DFT results

r²SCAN+rVV10 predicts that Ce_Al at the 180° (10-10) domain wall in wurtzite AlN (zigzag inversion domain boundary (IDB*), charge state q = +1, one defect per 93 Å² of wall, planar wall motion) (remark: not checked against measurements) has a total barrier to moving the same area of domain wall with no defect present of 3.109 eV.
HSE06 on r²SCAN+rVV10 geometries predicts that paired Sc_Al and O_N substituents at the 180° DW on (11-20) in wz-AlN (armchair-type inversion boundary, defect complex of charge +1 at fractional coordinates (0.333, 0.667, 0) and (0.333, 0.667, -0.5) of the nonpolar parent phase, one per 107 Å² of wall, flat-wall motion imposed) (remark: not checked against measurements) has a total barrier to moving the same area of domain wall with no defect present of 2.017 eV.
LDA on r²SCAN+rVV10 geometries gives La substituting for Hf paired with an O vacancy at the 180° domain wall on (010) in polar orthorhombic (Pca2₁) Hf0.5Zr0.5O2 (Pbca-like wall with tetragonal mode reversed and polar layers in registry, layered cation order along c, q = +1, defect pair at (0, 0, 0) and (-0.25, -0.25, -0.25) in the nonpolar parent cell, 3-fold coordinated O site, one pair per 53 Å² of wall, wall motion with O passing through the cation plane) (remark: not checked against measurements) a total barrier to moving the same area of domain wall with no defect present of 0.766 eV.
LDA on r²SCAN+rVV10 geometries gives Y substituting for Zr paired with an O vacancy at the 180° domain wall on (010) in polar orthorhombic (Pca2₁) ZrO2 (Pbca-type DW (tetragonal-mode reversal, no polar-layer shift), charge state +1, complex at (0, 0, 0) and (0.25, -0.25, -0.25) of the nonpolar parent, 3-coordinate O site, 54 Å² of DW per complex, DW migration with O crossing the cation plane) (remark: not checked against measurements) a total barrier to moving the same area of domain wall with no defect present of 0.690 eV.
PBEsol on r²SCAN+rVV10 geometries gives substitutional Gd_Hf defect at the (100) 180° domain wall of Pca2_1 Hf0.5Zr0.5O2 (with the tetragonal pattern reversed and the polar layers in register, cations ordered in planes that alternate along c, charge -1, defect at (0, 0, 0) of the non-polar parent's cell, one defect per 51 Å² of wall, wall moving with oxygen crossing the cation plane) (remark: not checked against measurements) a total barrier to moving the same area of domain wall with no defect present of 0.116 eV.
LDA on r²SCAN+rVV10 geometries gives Si in place of Al at the 180° domain wall on (10-10) in wurtzite AlN (the zigzag inversion boundary IDB*, at +2% biaxial strain across the polar axis, charge +1, one defect per 93 Å² of wall, wall moving held flat) (remark: not checked against measurements) a total barrier to moving the same area of domain wall with no defect present of 2.367 eV.
r²SCAN+rVV10 predicts that Al substituting for Hf paired with an O vacancy at the 180° domain wall on (100) in polar orthorhombic (Pca2₁) HfO2 (tetragonal mode preserved across the wall, polar layers in registry, charge state +1, defect pair at (0, 0, 0) and (0.25, -0.25, -0.25) in the nonpolar parent cell, 3-fold coordinated O site, one pair per 51 Å² of wall, wall motion with O remaining inside its cation tetrahedron) (remark: not checked against measurements; depends on the cell's width) has a total barrier to moving the same area of domain wall with no defect present of 0.308 eV.
LDA on r²SCAN+rVV10 geometries gives Y substituting for Hf paired with an O vacancy at the 180° domain wall on (100) in polar orthorhombic (Pca2₁) Hf0.5Zr0.5O2 (tetragonal pattern preserved, polar layers aligned, layered cation ordering along c, charge state +1, defect at (0, 0, 0) and (0.25, -0.25, -0.25) in the nonpolar parent cell, 3-fold coordinated O site, one defect per 51 Å² of wall area, wall motion with O remaining inside its cation tetrahedron) (remark: not checked against measurements; depends on the cell's width) a total barrier to moving the same area of domain wall with no defect present of 0.293 eV.
PBEsol on r²SCAN+rVV10 geometries gives an O-site vacancy at the (100)-plane 180° domain wall in Pca2₁ orthorhombic ZrO2 (with the tetragonal pattern reversed and the polar layers in register, charge +2, defect at (0.25, 0.75, 0.25) of the non-polar parent's cell, 3-fold O site, one defect per 51 Å² of wall, wall moving with oxygen crossing the cation plane) (remark: not checked against measurements) a total barrier to moving the same area of domain wall with no defect present of 0.086 eV.
r²SCAN on r²SCAN+rVV10 geometries predicts that substitutional N_O defect at the (100) 180° domain wall of Pca2_1 ZrO2 (with the tetragonal pattern reversed and the polar layers in register, charge -1, defect at (0.25, 0.75, 0.25) of the non-polar parent's cell, 3-fold O site, one defect per 51 Å² of wall, wall moving with oxygen crossing the cation plane) (remark: not checked against measurements) has a total barrier to moving the same area of domain wall with no defect present of 0.071 eV.
r²SCAN+rVV10 gives a proton bound to O at the 180° domain wall on (21-30) in wurtzite ZnO (an IDB* with a kink every 2½ cells, whose step moves those kinks, charge +1, one defect per 89 Å² of wall) (remark: not checked against measurements) a total barrier to moving the same area of domain wall with no defect present of 0.491 eV.
PBEsol on r²SCAN+rVV10 geometries gives Mg_Al at the 180° (21-30) domain wall in wurtzite AlN (kinked IDB*, kink spacing 2½ cells, migrating by kink motion, charge state -1, one defect per 82 Å² of wall) (remark: not checked against measurements) a total barrier to moving the same area of domain wall with no defect present of 0.940 eV.
LDA on r²SCAN+rVV10 geometries predicts that Hi• bound to lattice nitrogen at the (10-10) 180° domain boundary of wurtzite GaN (zigzag inversion domain boundary (IDB*), charge state q = +1, one defect per 99 Å² of wall, planar wall motion) (remark: not checked against measurements) has a total barrier to moving the same area of domain wall with no defect present of 3.459 eV.
HSE06 on r²SCAN+rVV10 geometries gives Y in place of Hf at the 180° domain wall on (010) in polar orthorhombic (Pca21) HfO2 (with the tetragonal pattern kept and the polar layers in register, at -1% biaxial strain across the polar axis, charge -1, defect at (0, 0, 0) of the non-polar parent's cell, one defect per 53 Å² of wall, wall moving with oxygen staying in its cation tetrahedron) (remark: not checked against measurements) a total barrier to moving the same area of domain wall with no defect present of 0.193 eV.
r²SCAN+rVV10 gives Gd substituting for Hf paired with an O vacancy at the 180° domain wall on (010) in polar orthorhombic (Pca2₁) HfO2 (Pbca-type DW (tetragonal-mode reversal, no polar-layer shift), charge state +1, complex at (0, 0, 0) and (0.25, -0.25, 0.25) of the nonpolar parent, 3-coordinate O site, 53 Å² of DW per complex, DW migration with O crossing the cation plane) (remark: not checked against measurements) a total barrier to moving the same area of domain wall with no defect present of 0.826 eV.
r²SCAN+rVV10 predicts that tetragonal PbTiO3 with Bi replacing Pb at a head-to-tail 90° (101) domain wall (net defect charge +1, site x = 0, y = 0, z = 0 in the nonpolar parent's cell, 89 Å² of domain boundary per defect) (remark: not checked against measurements; a lower bound) has a total barrier to moving the same area of domain wall with no defect present of 0.043 eV.
HSE06 on r²SCAN+rVV10 geometries gives a vacancy of Al paired with O in place of N at the 180° domain wall on (11-20) in wurtzite AlN (the armchair inversion boundary, charge -2, defect at (0.333, 0.667, 0) and (0.333, 0.667, -0.5) of the non-polar parent's cell, one defect per 107 Å² of wall, wall moving held flat) (remark: not checked against measurements) a total barrier to moving the same area of domain wall with no defect present of 2.017 eV.
r²SCAN+rVV10 predicts that substitutional H_O defect at the (010) 180° domain wall of Pca2_1 Hf0.5Zr0.5O2 (for a defect in the +1 charge state on the 3-fold oxygen site at (0.25, 0.75, 0.25) of the nonpolar parent cell, one per 53 Å² of wall, cation layers alternating along c, tetragonal distortion inverted, polar layers in registry, Pbca-like wall advancing as O moves through the cation plane) (remark: not checked against measurements) has a total barrier to moving the same area of domain wall with no defect present of 0.743 eV.
r²SCAN+rVV10 gives Al substituting for Zr paired with an O vacancy at the 180° domain wall on (100) in polar orthorhombic (Pca2₁) ZrO2 (with the tetragonal pattern reversed and the polar layers in register, charge +1, defect at (0, 0, 0) and (-0.25, -0.25, 0.25) of the non-polar parent's cell, 3-fold O site, one defect per 51 Å² of wall, wall moving with oxygen crossing the cation plane) (remark: not checked against measurements) a total barrier to moving the same area of domain wall with no defect present of 0.077 eV.
LDA on r²SCAN+rVV10 geometries gives N in place of O at the 180° domain wall on (010) in polar orthorhombic (Pca21) Hf0.5Zr0.5O2 (with the tetragonal pattern kept and the polar layers in register, cations ordered in planes that alternate along c, at +1% biaxial strain across the polar axis, charge -1, defect at (0.25, 0.75, 0.25) of the non-polar parent's cell, 3-fold O site, one defect per 53 Å² of wall, wall moving with oxygen staying in its cation tetrahedron) (remark: not checked against measurements) a total barrier to moving the same area of domain wall with no defect present of 0.138 eV.
HSE06 on r²SCAN+rVV10 geometries predicts that W substituting for Nb at a (11-20)-oriented 180° domain wall in R3c LiNbO3 (on the Y wall with the defect in charge state +1 at (0, 0, 0) of the paraelectric parent's rhombohedral cell, one defect every 82 Å² of wall) (remark: not checked against measurements) has a total barrier to moving the same area of domain wall with no defect present of 0.219 eV.
r²SCAN+rVV10 gives an O-site vacancy at the (010)-plane 180° domain wall in Pca2₁ orthorhombic HfO2 (with the tetragonal pattern reversed and the polar layers in register, which is locally Pbca, charge +2, defect at (0.25, 0.75, 0.25) of the non-polar parent's cell, 3-fold O site, one defect per 53 Å² of wall, wall moving with oxygen staying in its cation tetrahedron) (remark: not checked against measurements) a total barrier to moving the same area of domain wall with no defect present of 2.124 eV.
PBEsol on r²SCAN+rVV10 geometries gives Nb in place of Hf at the 180° domain wall on (010) in polar orthorhombic (Pca21) HfO2 (with the tetragonal pattern kept and the polar layers in register, charge +1, defect at (0, 0, 0) of the non-polar parent's cell, one defect per 53 Å² of wall, wall moving with oxygen staying in its cation tetrahedron) (remark: not checked against measurements) a total barrier to moving the same area of domain wall with no defect present of 0.234 eV.
r²SCAN on r²SCAN+rVV10 geometries gives an interstitial Li at the 180° domain wall on (010) in polar orthorhombic (Pca21) Hf0.5Zr0.5O2 (opposite sign of tetragonal distortion in the two domains, no polar-layer offset, local Pbca structure, cations layered along [001], defect of charge +1 at fractional coordinates (0, 0, 0.5) of the paraelectric parent, wall area 53 Å² per defect, oxygen crosses the cation plane as the wall moves) (remark: not checked against measurements) a total barrier to moving the same area of domain wall with no defect present of 0.774 eV.
r²SCAN+rVV10 predicts that Ce in place of Hf at the 180° domain wall on (100) in polar orthorhombic (Pca21) HfO2 (with the tetragonal pattern kept and the polar layers in register, charge 0, defect at (0, 0, 0) of the non-polar parent's cell, one defect per 51 Å² of wall, wall moving with oxygen staying in its cation tetrahedron) (remark: not checked against measurements; depends on the cell's width) has a total barrier to moving the same area of domain wall with no defect present of 0.308 eV.
r²SCAN on r²SCAN+rVV10 geometries gives La substituting for Zr paired with an O vacancy at the 180° domain wall on (100) in polar orthorhombic (Pca2₁) ZrO2 (with the tetragonal pattern reversed and the polar layers in register, charge +1, defect at (0, 0, 0) and (0.25, -0.25, 0.25) of the non-polar parent's cell, 3-fold O site, one defect per 51 Å² of wall, wall moving with oxygen crossing the cation plane) (remark: not checked against measurements) a total barrier to moving the same area of domain wall with no defect present of 0.071 eV.
r²SCAN on r²SCAN+rVV10 geometries gives substitutional N_O defect at the (010) 180° domain wall of Pca2_1 HfO2 (DW type: tetragonal pattern conserved with no polar-layer offset, charge: -1, defect position in nonpolar parent cell: (0.25, 0.75, 0.25), site: 3-fold O, DW area per defect: 106 Å², DW motion: O stays in its cation tetrahedron) (remark: not checked against measurements) a total barrier to moving the same area of domain wall with no defect present of 0.560 eV.
LDA on r²SCAN+rVV10 geometries predicts that substitutional Sc_Zr defect at the (010) 180° domain wall of Pca2_1 ZrO2 (no sign change of the tetragonal X2⁻ mode, polar layers in register, net charge -1, defect at fractional position (0, 0, 0) of the nonpolar parent, wall area 54 Å² per defect, wall migration by the shift-inside path (O stays in its cation tetrahedron)) (remark: not checked against measurements) has a total barrier to moving the same area of domain wall with no defect present of 0.174 eV.
PBEsol on r²SCAN+rVV10 geometries predicts that an O-site vacancy at the (110)-plane 180° domain wall in Pca2₁ orthorhombic Hf0.5Zr0.5O2 (with the tetragonal pattern reversed and the polar layers in register, cations ordered in planes that alternate along c, charge +2, defect at (0.25, 0.75, 0.25) of the non-polar parent's cell, 3-fold O site, one defect per 74 Å² of wall, wall moving with oxygen crossing the cation plane) (remark: not checked against measurements; depends on the cell's width) has a total barrier to moving the same area of domain wall with no defect present of 0.256 eV.
LDA on r²SCAN+rVV10 geometries predicts that Fe substituting for Ti with an associated O vacancy at the (100) 180° domain wall in the tetragonal phase of PbTiO3 (a and b fixed to the SrTiO3 lattice, charge state +1, defect pair at (0.5, 0.5, 0.5) and (0.5, 0, 0.5) in the nonpolar parent cell, wall area 65 Å² per pair, wall kept planar during motion) (remark: not checked against measurements; may not be converged with the cell's length) has a total barrier to moving the same area of domain wall with no defect present of 0.360 eV.
HSE06 on r²SCAN+rVV10 geometries gives Al in place of Zn at the 180° domain wall on (11-20) in wurtzite ZnO (the armchair inversion boundary, charge +1, one defect per 116 Å² of wall, wall moving held flat) (remark: not checked against measurements) a total barrier to moving the same area of domain wall with no defect present of 0.965 eV.
r²SCAN on r²SCAN+rVV10 geometries predicts that substitutional Si_Hf defect at the (010) 180° domain wall of Pca2_1 HfO2 (no sign change of the tetragonal X2⁻ mode, polar layers in register, net charge 0, defect at fractional position (0, 0, 0) of the nonpolar parent, wall area 53 Å² per defect, wall migration by the shift-inside path (O stays in its cation tetrahedron)) (remark: not checked against measurements) has a total barrier to moving the same area of domain wall with no defect present of 0.282 eV.